We ran r2SCAN+DMFT at 600 K with a U on the anions on Ca2NiSbO6 (P-1) (double counting: following, bands: r2scan, kelvin: 600, wavelength: 633) and found that its reflectance at 633 nm by DMFT is 15 %, its absorption coefficient at 633 nm by DMFT is 2.5 per μm, its photon energy at which an insulator's absorption reaches 5 per μm by DMFT is 0.7 eV and its solar absorptance of an insulator's 200 nm film by DMFT is 59 %.

We ran r2SCAN+DMFT at 600 K with no U on the anions on YTiO3 (P-1) (double counting: following, bands: r2scan, kelvin: 600, wavelength: 633) and found that its reflectance at 633 nm by DMFT is 14 %, its absorption coefficient at 633 nm by DMFT is 3.9 per μm, its photon energy at which an insulator's absorption reaches 5 per μm by DMFT is 2.1 eV and its solar absorptance of an insulator's 200 nm film by DMFT is 48 %.

When Nb1 O4 Ti1 (#109) (double counting: following, bands: r2scan, kelvin: 600, wavelength: 633) is calculated with r2SCAN+DMFT at 600 K with no U on the anions, the reflectance at 633 nm by DMFT is 16 %, the absorption coefficient at 633 nm by DMFT is 6.8 per μm, the photon energy at which an insulator's absorption reaches 5 per μm by DMFT is 1.1 eV and the solar absorptance of an insulator's 200 nm film by DMFT is 56 %.

When Mo1 O3 Y1 (#62) (double counting: following, bands: r2scan, kelvin: 600, wavelength: 633) is calculated with r2SCAN+DMFT at 600 K with no U on the anions, the reflectance at 633 nm by DMFT is 18 %, the absorption coefficient at 633 nm by DMFT is 15.3 per μm, the photon energy at which an insulator's absorption reaches 5 per μm by DMFT is 1.2 eV and the solar absorptance of a 200 nm film by DMFT is 69 %.

When Al1 O6 V1 W1 (#102) (double counting: following, bands: r2scan, kelvin: 600, wavelength: 633) is calculated with r2SCAN+DMFT at 600 K with no U on the anions, the reflectance at 633 nm by DMFT is 18 %, the absorption coefficient at 633 nm by DMFT is 3.9 per μm, the photon energy at which an insulator's absorption reaches 5 per μm by DMFT is 2.3 eV and the solar absorptance of a 200 nm film by DMFT is 45 %.

When Co1 Ir1 Rh1 S4 (#74) (double counting: following, bands: r2scan, kelvin: 600, wavelength: 633) is calculated with r2SCAN+DMFT at 600 K with no U on the anions, the reflectance at 633 nm by DMFT is 38 %, the absorption coefficient at 633 nm by DMFT is 27.0 per μm, the photon energy at which an insulator's absorption reaches 5 per μm by DMFT is 0.7 eV and the solar absorptance of an insulator's 200 nm film by DMFT is 93 %.

When Ni7 O8 (#225) (double counting: following, bands: r2scan, kelvin: 600, wavelength: 633) is calculated with r2SCAN+DMFT at 600 K with no U on the anions, the reflectance at 633 nm by DMFT is 17 %, the absorption coefficient at 633 nm by DMFT is 8.4 per μm, the photon energy at which an insulator's absorption reaches 5 per μm by DMFT is 1.4 eV and the solar absorptance of an insulator's 200 nm film by DMFT is 71 %.

We ran r2SCAN+DMFT at 600 K with no U on the anions on Ti2VO6 (P42/mnm) (double counting: following, bands: r2scan, kelvin: 600, wavelength: 633) and found that its reflectance at 633 nm by DMFT is 24 %, its absorption coefficient at 633 nm by DMFT is 2.0 per μm, its photon energy at which an insulator's absorption reaches 5 per μm by DMFT is 2.4 eV and its solar absorptance of an insulator's 200 nm film by DMFT is 47 %.

We ran r2SCAN+DMFT at 600 K with no U on the anions on Ac1 Mo1 O3 (#62) (double counting: following, bands: r2scan, kelvin: 600, wavelength: 633) and found that its reflectance at 633 nm by DMFT is 19 %, its absorption coefficient at 633 nm by DMFT is 17.2 per μm, its photon energy at which an insulator's absorption reaches 5 per μm by DMFT is 1.1 eV and its solar absorptance of a 200 nm film by DMFT is 75 %.

We ran r2SCAN+DMFT at 600 K with no U on the anions on O4 Ti1 V1 (#7) (double counting: following, bands: r2scan, kelvin: 600, wavelength: 633) and found that its reflectance at 633 nm by DMFT is 21 %, its absorption coefficient at 633 nm by DMFT is 4.2 per μm, its photon energy at which an insulator's absorption reaches 5 per μm by DMFT is 0.9 eV and its solar absorptance of an insulator's 200 nm film by DMFT is 60 %.

We ran r2SCAN+DMFT at 600 K with no U on the anions on Nb1 O6 V3 (#146) (double counting: following, bands: r2scan, kelvin: 600, wavelength: 633) and found that its reflectance at 633 nm by DMFT is 21 %, its absorption coefficient at 633 nm by DMFT is 13.0 per μm, its photon energy at which an insulator's absorption reaches 5 per μm by DMFT is 1.1 eV and its solar absorptance of a 200 nm film by DMFT is 82 %.

We ran r2SCAN+DMFT at 600 K with no U on the anions on Nb6 O11 V3 (#164) (double counting: following, bands: r2scan, kelvin: 600, wavelength: 633) and found that its reflectance at 633 nm by DMFT is 38 % and its absorption coefficient at 633 nm by DMFT is 17.1 per μm.

We ran r2SCAN+DMFT at 600 K with no U on the anions on Bi1 Mn1 Ni1 O6 Tl1 (#7) (double counting: following, bands: r2scan, kelvin: 600, wavelength: 633) and found that its reflectance at 633 nm by DMFT is 29 %, its absorption coefficient at 633 nm by DMFT is 10.4 per μm, its photon energy at which an insulator's absorption reaches 5 per μm by DMFT is 1.5 eV and its solar absorptance of an insulator's 200 nm film by DMFT is 66 %.